| Formula | Method | Remark | Migration barrier of the Mg interstitial or interstitialcy (along [1-20]) [eV] |
|---|---|---|---|
| grain boundary diffusion of Mg along the Σ5 (210)[001] symmetric tilt grain boundary in fcc Cu | RPBE | the same calculation in r2SCAN missed its lab check; may depend on the cell's width | 1.30 |